First-principles data

compound	symmetry	theory	volume per atom [Å3/atom]
aluminum oxybromide	Pca2$_1$, orthorhombic	rev-vdW-DF2	20
BiMnF$_6$	P2$_1$/c, monoclinic	r2SCAN+U+rVV10	13
Mn$_2$Sc$_2$S$_5$	C2/m, monoclinic	r2SCAN+rVV10	19
CoPdZrO$_6$	P4$_2$nm, tetragonal	r2SCAN+U	11